First-principles data

With ωB97M-V//ωB97X-D3(BJ), we obtain for the gas-phase dissociation IrCp(thf) → Ir(thf) + Cp (thf: tetrahydrofuran) (remark: not checked against measurements; includes a large, rough spin-orbit shift; a ground state's spin is unsure) a BDE at 0 K of 3.54 eV.